First-principles data

formula, symmetry, case, method, lowest Γ-point phonon frequency excluding acoustic modes (imaginary reported as negative) [cm-1]
MoNb₃W₄, Cm, under biaxial strain of +0.75% in the (001) plane, r²SCAN, 144.0